DFT results

## InGa2P3 (No. 5)
r2SCAN results
formation energy per atom: -0.46 eV/atom

## RuIr3 (No. 221), cobalt substituting for iridium (Co_{Ir}), 1 in 24
r2SCAN results
density of states within about 0.4 eV of the Fermi energy: 0.862 states/eV per atom
spin polarization near the Fermi level: -1.62 %
total magnetization of the cell: 2.355 μ_B
largest local magnetic moment (spin contribution): 1.930 μ_B

## Sr3Ti2AlO9 (No. 164), tungsten substituting for titanium (W_{Ti}), 1 in 6
r2SCAN results
cell parameter a: 5.478 Å
c-axis lattice parameter: 6.714 Å
average bond length at the dopant site (6 nearest neighbors): 1.910 Å
atomic volume change ΔΩ/Ω0: 0.294 %

## diindium pentatelluride (No. 12), neutral tellurium-site vacancy (V_{Te}) (next to 4 Te), 35-atom cell
LDA results
remark: doubtful: the moment doesn't fit the electron count, so bands are partly filled on this k-mesh
total magnetization of the cell: 1.769 μ_B
largest local magnetic moment (spin contribution): 0.397 μ_B

## Co2FeNi6 (No. 2)
r2SCAN results
density of states within about 0.4 eV of the Fermi energy: 0.859 states/eV per atom
spin polarization near the Fermi level: -68.16 %
largest local magnetic moment (spin contribution): 3.034 μ_B

## NbMoS2Se2, phosphorus substituting for sulfur (P_{S}) (next to 1 Mo and 2 Nb) in a sheet, 1 in 12
HSE06 results
remark: doubtful
work function φ: 5.73 eV

## Sr2Hg3Al (No. 187)
PET-MAD-S 1.6 (machine-learned potential) results
atomic volume: 27.9 Å³/atom

## ScPd6Pb2 (P-62m)
PBEsol results
atomic volume: 17.2 Å³/atom